1. cubic ordered BeSe0.25S0.75 (space group P-43m): PBE+D3 (remark: doubtful: it includes the strain energy of another functional's geometry) energy of mixing ΔE_mix (reference states: BeSe and BeS, both in space group F-43m) -46.68 meV atom⁻¹